DFT results

Hg substituting for In (site 3 of 3) in In3GaS6 (R3) (1 in 9) was studied in LDA (remark: doubtful: it includes the strain energy of another functional's geometry), where its substitution energy E_sub equals 2.19 eV. Sc3In2N5 (C2/m, #12) was studied in LDA, where its effective mass of electrons equals 0.47 m_0. Within r2SCAN+rVV10, a free-standing 2D crystal of SiH (P-3m1, #164) (number of layers: 1) is found to have a cleaving energy of 0.15 J/m2. Within PBE+D3(BJ), the (0001) surface of trigonal Te (P3121) (4.0 Å film) is found to have a surface energy γ of 0.73 J/m2. Within revPBE, a free-standing 2D crystal of BN (P-6m2, #187) (number of layers: 1) is found to have a CBM depth below vacuum of 1.10 eV. In the lab, BN (cubic, F-43m) shows an electron affinity of -0.3 eV. Within PBEsol, a Zn atom occupying a Co lattice site in Fe5Co2 (Fmmm, #69) (25% Zn substitution) is found to have a DOS within ~0.4 eV of EF of 0.933 states/eV per atom, a spin polarisation of the electronic states near the Fermi level of -21.62 %, a total spin moment ms of the cell of 29.08 Bohr magnetons and a largest local magnetic moment (spin contribution) of 2.579 Bohr magnetons. Within PBEsol, Bi substituting for Se in a sheet of SnPtS2Se2 (8.33% Bi) (remark: doubtful) is found to have an E_vac − EF of 5.70 eV. Within PBE, CaF2-type NiSi2(111) surface (15.7 Å thick layer) is found to have a DOS within ~0.2 eV of EF of 0.333 states/eV per atom.